## SiCl3I on Si-terminated tetragonal WSi2(112)
optB88-vdW//rev-vdW-DF2 results
remark: the same calculation in rev-vdW-DF2 missed its lab check
chemisorption or physisorption energy (negative if bound): -0.63 eV
ΔE_form (ref. HCl(g), SiH4(g), HI(g), H2(g)): -3.72 eV

## AlCl3 adsorbed on bare β-Si3N4(0001), coverage 0.67 per nm², intact
r2SCAN+rVV10 in VASP results
remark: not checked against measurements; counts from the monomer, though the vapour can be largely dimers; the surface is metastable, as it has a lower form; at best metastable, as a reacted form is lower in r2SCAN+rVV10
E_slab+ads − E_slab − E_ads,free: -4.25 eV